intermetallic MgSc₂Pt₂(100) slab (No. 127), 14.9 Å thick film by PBEsol → workfunction 3.59 eV
ScZrPSe (R3m), neutral P-on-Se antisite, 52-atom cell by HSE06 → density of states within about 0.4 eV of the Fermi energy 0.252 states/eV per atom
CuMnBiSe3 (P21/m), (010) surface, 3.9 Å film by PBEsol (remark: not the ground state) → IP 4.85 eV
Y2PtAs2 (P63mc), (11-20) surface, 8.5 Å film by PBEsol → IP 3.89 eV
6R-TaSe₂ (No. 160), zirconium substitutional on tantalum (site 1 of 2), 1 out of 8 by LDA (remark: doubtful: the cells may differ in a second way, such as a distortion that only some of them made, so their differences needn't come from the stated change) → density of states within about 0.4 eV of the Fermi energy 0.501 states/eV per atom
titanium vanadium germanide (TiVGe) (No. 129) by r2SCAN+rVV10 → density of states within about 0.2 eV of the Fermi energy 0.537 states/eV per atom
titanium manganese telluride (Ti₂MnTe₆) (No. 12) by r2SCAN+rVV10 → net magnetization 0.38 μB per atom
intermetallic ZrPd₂ (No. 139), neutral antisite palladium on the zirconium sublattice, Pd-rich case, periodic cell with 27 atoms by PBEsol → formation enthalpy -0.89 eV
intermetallic Ti₆MoCo₅ (No. 12) by r2SCAN+rVV10 (remark: doubtful: the cells may be in different spin or electronic states, so their differences needn't come from the stated change) → density of states within about 0.4 eV of the Fermi energy 0.922 states/eV per atom
Sc3Ga2Al3N8 (P3m1), Fe substituting for Ga (site 2 of 2), 1 in 6 by PBEsol → total magnetization of the cell 5 μ_B, maximum atom-resolved spin moment 3.579 μ_B
intermetallic Mg₄Pt₅Al (No. 123) by PBEsol → lowest zone-center optical phonon frequency (negative if imaginary) 43.55 cm-1
indium telluride (In₃Te₂) (No. 166), (112̄0) face, 8.6 Å thick film by PBEsol → density of states within about 0.2 eV of the Fermi energy 0.386 states/eV per atom
strontium calcium copper arsenide (SrCaCu₂As₂) (No. 164), tellurium substitutional on arsenic, 1 out of 8 by r2SCAN → cell parameter a 4.210 Å, c-axis lattice parameter 8.424 Å, mean distance between the dopant and its 3 nearest neighbours 2.588 Å, ΔV_atom/V_atom 2.515 %
Rh₂Ni₂AsP (No. 99), neutral antisite rhodium on the arsenic sublattice, vs. pure elements, 24 atoms/cell by PET-OMat-S (machine-learned potential) → formation enthalpy 2.94 eV
Mo₂V₂S₃Te₅ (No. 156), neutral sulfur vacancy (site 2 of 3), vs. pure elements, 36 atoms/cell by r2SCAN (remark: doubtful: it includes the strain energy of another functional's geometry) → formation enthalpy 1.04 eV
IrRhZnSn (F-43m), (110) surface, 11.0 Å film by LDA (remark: doubtful: it includes the strain energy of another functional's geometry) → surface energy γ 1.59 J/m^2
potassium copper telluride (KCuTe) (No. 187), (112̄0) face, 6.6 Å thick film by HSE06 → calculated energy gap 2.41 eV
Cu₂CdSiTe₃S (No. 7) by SevenNet-l3i5+D3(BJ) (machine-learned potential) → G_VRH 16.30 GPa, Young's modulus (Voigt–Reuss–Hill average) 44.55 GPa, highest Γ-point phonon frequency of the simulation cell 446.1 cm-1, enthalpy of mixing ΔH_mix from the Pmn21 end members Cu₂CdSiS₄ and Cu₂CdSiTe₄ 23.93 meV/atom, Poisson's ratio from the Hill-averaged bulk and shear moduli 0.366, polycrystalline longitudinal elastic wave velocity vl 3.694 km s⁻¹
ordered Sn₁.₅Si₁.₅C (No. 25) by LAK → density of states within about 0.4 eV of the Fermi energy 0.122 states/eV per atom
Sr₃SeTe₂(001) slab (No. 71), 13.8 Å thick film by HSE06 → electron affinity (EA) 2.53 eV
sodium calcium indium phosphide (Na₃Ca₃InP₄) (No. 186), neutral antisite calcium on the sodium sublattice, vs. pure elements, 44 atoms/cell by PBEsol → formation enthalpy -0.45 eV
barium vanadium nitride (BaVN₃) (No. 63), (100) face, 8.5 Å thick film by PET-OMat-S (machine-learned potential) (remark: doubtful: the cells may differ in a second way, such as a distortion that only some of them made, so their differences needn't come from the stated change) → surface energy γ 1.09 J/m^2
calcium rhodium nickel antimonide (Ca₂RhNi₃Sb₄) (No. 115), neutral antimony vacancy (site 3 of 3), vs. pure elements, 30 atoms/cell by r2SCAN+rVV10 → formation enthalpy 3.31 eV
FePd3 (P63/mmc), neutral Fe-on-Pd antisite, 24-atom cell, Fe-rich by MACE-MPA-0 (machine-learned potential) → formation enthalpy 0.00 eV
intermetallic SrLaGa₂(010) slab (No. 11), 6.5 Å thick film by HSE06 → density of states within about 0.2 eV of the Fermi energy 0.649 states/eV per atom
intermetallic NbWIr₃Co₃ (No. 38), copper substitutional on iridium (site 1 of 2), 1 out of 12 by PBEsol → density of states within about 0.4 eV of the Fermi energy 0.706 states/eV per atom, spin polarization P close to the Fermi level -3.89 %, total magnetization of the cell 3.71 μ_B, maximum atom-resolved spin moment 0.809 μ_B
CoPtNi6 (P-6m2), neutral Pt-on-Ni antisite (site 2 of 2), 24-atom cell by PBEsol+DMFT → largest long-lived d-shell local moment in the paramagnetic state 1.526 μ_B, maximum short-time (τ = 0) d-shell moment 1.853 μ_B
hafnium zirconium ruthenium sulfide (Hf₅ZrRuS) (No. 1) by PET-OMat-S (machine-learned potential) → polycrystalline transverse sound velocity 2.055 km s⁻¹, Debye characteristic temperature from elastic data 250.4 K
Ga₄TeSe₂S (No. 10) by PET-MAD-S 1.6+D3(BJ) (machine-learned potential) → formation energy from the elements -0.64 eV atom⁻¹
intermetallic Ta₇Ir (No. 200), neutral interstitial oxygen atom, 32-atom supercell by optB86b-vdW → density of states within about 0.4 eV of the Fermi energy 0.824 states/eV per atom
strontium copper manganese telluride (SrCuMnTe₃) (No. 11), (010) face, 4.1 Å thick film by r2SCAN → maximum atom-resolved spin moment 4.275 μ_B
intermetallic Sc₃RuCo₂Ga₃ (No. 157), neutral antisite gallium on the cobalt sublattice, 27-atom supercell by HSE06 (remark: doubtful: the run may have ended in a false, metastable or unconverged electronic or spin state) → density of states within about 0.4 eV of the Fermi energy 0.475 states/eV per atom, spin polarization P close to the Fermi level -10.61 %, total magnetization of the cell 4.804 μ_B, maximum atom-resolved spin moment 1.769 μ_B